We ran rVV10 on ordered Sb₂Te₀.₅Se₂.₅ (space group Cm) and found that its lowest optical phonon at the zone centre (negative if imaginary) is 38.48 cm⁻¹. We ran PET-MAD-S 1.6+D3(BJ) (machine-learned potential) on ordered Mg₀.₅Zn₀.₅SiSb₁.₅P₀.₅ (space group P1) (under uniaxial strain of +1.6% in the [001] direction, other dimensions fixed) and found that its lowest optical phonon at the zone centre (negative if imaginary) is 61.77 cm⁻¹.